{"compound": "bare W(110)", "system": "reaction [I]* + HfCp(NMe2)3 → NMe2* + [I]Hf(C5H5)(NMe2)2 (HfCp(NMe2)3 = (cyclopentadienyl)tris(dimethylamido)hafnium) at a full inhibitor layer of iodoethane (bound by EtI → C2H4* + I* + ½ H2; 2.7 per nm²), 1.48 nm² cell, gas at 10 Pa", "method": "transition-state theory on optB88-vdW//r2SCAN+rVV10", "remark": "not checked against measurements; with estimated vibrations", "lg(k/s⁻¹) for the reaction starting from the adsorbed state, 250 °C": -8.4}
{"compound": "gaseous RhFCl2", "system": "name: dichlorofluororhodium", "method": "ωB97X-D3(BJ)", "zero-point vibrational energy [eV]": 0.119}
{"compound": "the gas-phase dissociative ionization e⁻ + MoMeF3 → MoF3⁺ + CH3 + 2 e⁻", "method": "CCSD(T)//ωB97X-D3(BJ)", "remark": "not checked against measurements", "thermodynamic energy threshold E_thr at 0 K [eV]": 11.80}
{"compound": "gallium zinc oxide (amorphous, 1 Ga per 5 Zn)", "system": "Ga atom (bonded to 4 O; 3.25 Å from the defect) at interstitial H (charge -1; as a hydroxyl; nearest metals Zn at 2.4 Å, Zn at 2.4 Å, Zn at 2.4 Å, Ga at 2.9 Å and Zn at 2.9 Å)", "method": "r²SCAN", "remark": "such values missed their lab check; a learned potential made the glass; metals trap two of the electrons, and in HSE06 such forms are almost never as stable as charge +1", "⁷¹Ga quadrupolar coupling constant C_Q [MHz]": 10.7, "η_Q": 0.70}
{"compound": "monoclinic zirconium oxide", "system": "Cl-for-O substitution (Cl_O), energetically preferred configuration in each charge state", "method": "DD-r2SCAN", "remark": "not checked against measurements", "Ω_rel at q = 0 [Å3]": 4.4}
{"compound": "Si_2O≡Si dangling bond near the interface in Si(001)/SiO2/Hf0.5Zr0.5O2", "system": "0.6 Å into the Si from interface 1, the upper (001) face of Si against SiO2, total charge 0, reaction: Si• + H2 → Si-H + H", "method": "r2SCAN+rVV10", "remark": "one path at one site in one model; the released atom ends up bonded, not free; the same calculation in HSE06 missed its lab check", "energy of the initial state with respect to the neutral dangling bond plus free H2 [eV]": 0.00, "apparent reaction barrier measured from the isolated neutral dangling bond and gaseous H2 [eV]": 0.82, "FS energy referenced to the separated reactants, neutral dangling bond and gas-phase H2 [eV]": 0.14, "ΔE(∞), reactants and products each at infinite separation [eV]": 1.09}
{"compound": "monoclinic hafnium dioxide", "space_group": "P2_1/c", "system": "C-Si pair (C_O–Si_Hf), charge +3, at a 3-fold site of O, C1 symmetry, local vibrational mode: the 2nd highest of 2, mainly a stretch of O-C", "method": "PBEsol at r2SCAN's lattice", "remark": "its lab check passed, but had no case like this", "harmonic wavenumber ν̃ [cm^-1]": 1083}
{"compound": "TiBr4 + N2H4 → Ti(NH2NH)Br3 + HBr (gas-phase protonolysis)", "method": "PBE0-D3(BJ) on a saddle from the learned potential OrbMol-v2", "remark": "not checked against measurements; DFT didn't confirm this saddle", "TS electronic energy relative to the isolated reactants (singlet surface, step 1 of 2) [kJ/mol]": -13.3}
{"compound": "CCHCCHO/Ru(10-15) adsorption system", "method": "rev-vdW-DF2", "remark": "this method missed its lab check", "formation energy (gas-phase references: CH4, H2O, H2) [eV]": 3.60}
{"compound": "amorphous In-Ga-Zn oxide (In:Ga:Zn = 2:1:1)", "system": "O atom (bonded to 2 In and 1 Zn; 3.30 Å from the defect) at an O vacancy holding one H (charge -1; as H on metal; the missing O was bonded to 4 In; nearest metals In at 1.9 Å, In at 2.4 Å, In at 2.7 Å, In at 2.9 Å and In at 3.5 Å)", "method": "HSE06 on r2SCAN geometries", "remark": "such values missed their lab check; a learned potential made the glass; it may ionize in a larger cell; metals trap two of the electrons, and in HSE06 such forms are almost never as stable as charge +1", "¹⁷O quadrupolar coupling constant C_Q [MHz]": -3.81}
{"compound": "Sr-Ge co-doped wurtzite GaN with 12.5% Sr and 12.5% Ge on the cation sites", "system": "zero stress, single Ga36Sr6Ge6N48 SQS, monodomain state", "method": "HSE", "remark": "not checked against measurements", "elastic stiffness C11 [GPa]": 276, "elastic stiffness C12 [GPa]": 119, "elastic stiffness C13 [GPa]": 94, "elastic stiffness C33 [GPa]": 299, "elastic stiffness C44 [GPa]": 76}
{"compound": "substitutional P on the Ni site of the Σ9(221)[1-10] symmetric tilt grain boundary in CsCl-type NiAl", "system": "boundary loaded with 4.06 solute atoms per nm²", "method": "r²SCAN", "remark": "a lower structure may exist", "shortest phosphorus-nickel distance [Å]": 2.24, "shortest phosphorus-aluminum distance [Å]": 2.49, "Bader charge of the P solute [e]": -1.51, "grain boundary expansion relative to the clean boundary, measured along the boundary normal [Å]": 0.13}
{"compound": "gas-phase reaction Ga(OtBu)3 → Ga(OH)(OtBu)2 + Me2C=CH2", "method": "transition-state theory on ωB97M(2)//PBE0-D3(BJ)", "remark": "not checked against measurements", "log10[k∞(200 °C)/s⁻¹]": -12.7, "log10[k∞(300 °C)/s⁻¹]": -7.9, "log10[k∞(400 °C)/s⁻¹]": -4.5}
{"compound": "isolated neutral Al–Sn atom pair", "system": "most stable electronic state found, E = 0 for the dissociated atoms", "method": "scalar-relativistic PBE0", "remark": "not checked against measurements", "interaction potential at an internuclear distance of 0.6 Å [eV]": 713.1, "interaction potential at an internuclear distance of 0.7 Å [eV]": 443.4, "interaction potential at an internuclear distance of 0.8 Å [eV]": 277.1, "interaction potential at an internuclear distance of 0.9 Å [eV]": 171.3, "interaction potential at an internuclear distance of 1 Å [eV]": 108.1, "interaction potential at an internuclear distance of 1.1 Å [eV]": 69.99}
{"compound": "amorphous AlOF (a-AlOF)", "system": "ligand transfer F* + TiCl4 → Cl* + TiFCl3, which hands Cl to a top Al atom (originally bonded to 4 F and 2 O), cell area 1.39 nm²", "method": "RPBE//r2SCAN+rVV10", "remark": "r2SCAN+rVV10 missed its lab check on barriers; a higher saddle may lie on the way; a lower path may exist; one site of one small amorphous model; the barrier may be largely the molecule's release from another site; the starting site has a lower form", "activation energy from the adsorbed state [eV]": 2.02, "energy of the TS referenced to the separated reactants [eV]": 1.93, "E_TS − E_products(ads) [eV]": 0.86}
{"compound": "the gas-phase dissociative ionization e⁻ + GaHMeCl → GaHMe + Cl⁺ + 2 e⁻", "method": "B2GP-PLYP-D3(BJ)//ωB97X-D3(BJ)", "remark": "not checked against measurements", "thermodynamic energy threshold E_thr at 0 K [eV]": 17.52}